Compound	System	Method	Remark	High-frequency dielectric constant perpendicular to the c axis	ε<sub>∞</sub> parallel to c
wurtzite GaN with 4.17% Li and 4.17% Ta on the cation sublattice	stress-free, one quasi-random Ga44Li2Ta2N48 cell	hybrid DFT (HSE06)	the same calculation in r2SCAN+rVV10 missed its lab check	5.17	5.35